Ca2MgN2 (No. 12), +1% biaxial strain parallel to (001), zero out-of-plane strain / LDA (remark: doubtful: the gap is so narrow that the bands may be crossed or inverted) / calculated smallest direct gap 0.215 eV
GaAl5P3As3 (No. 156) / r2SCAN / calculated smallest direct gap 1.970 eV
ScGaAlN3 (No. 107), under 8 GPa / DD-RSH-CAM / calculated smallest direct gap 2.137 eV
BiTe2 (C2/m) / HSE06+D3(BJ) / calculated smallest direct gap 0.728 eV
In2AlN3 (No. 164), -2.4% biaxial strain parallel to (0001), zero out-of-plane strain / HSE06 / calculated smallest direct gap 2.604 eV
In3Ga2P2As3 (No. 5) / r2SCAN / calculated smallest direct gap 0.774 eV
SnBr2I2 (No. 15), under 1.5 GPa / HSE06+D3(BJ) / calculated smallest direct gap 2.871 eV
MgPb2SnSe4 (No. 12), under 1 GPa / M06-HF / calculated smallest direct gap 4.776 eV
rock-salt MgSe, uniaxial strain ∥ [001]: +2.4% / LDA / calculated smallest direct gap 2.416 eV [experiment: unstrained MgSe (zinc blende, F-43m): band gap 4.05 eV (300 K)]
YScCu2O2Te2 (No. 99), lattice parameters set to YScCu2O2Se2 values / HSE06 / calculated smallest direct gap 2.632 eV
rutile SnO2 (P42/mnm), +3% biaxial strain in the (100) plane, other dimensions held / M08-SO / calculated smallest direct gap 5.340 eV [experiment: unstrained SnO2 (rutile, P42/mnm): band gap 3.7 eV (0 K)]
BaRaPd2O6 (No. 156) / HSE06 / calculated smallest direct gap 3.634 eV / hole mass (harmonic mean over directions) 1.818 m_e / shear modulus (Hill average) 28.06 GPa / Young's modulus (Hill average) 73.72 GPa / elastic constant C11 114.1 GPa / elastic constant C12 40.51 GPa